Calculated properties

crystal  system  theory  remark  average Bader charge of the cations in cation plane 13 [e]  average Bader charge of the cations in cation plane 14 [e]  average Bader charge of the cations in cation plane 15 [e]  average Bader charge of the cations in cation plane 16 [e]  average Bader charge of the cations in cation plane 17 [e]
MFM capacitor of tetragonal (P4mm) PbZr0.5Ti0.5O3 (001) with its Rh-terminated RhAl(001) top and bottom electrodes shorted  17 cation planes thick, ending in PbO, ordered alloy, CsCl-type RhAl strained to fit the film, abrupt single-domain model, planes counted from the interface that the polarization points away from  r2SCAN+rVV10  not checked against measurements; the electrode is strained by up to 5.2%  1.40  2.46  1.40  2.45  0.97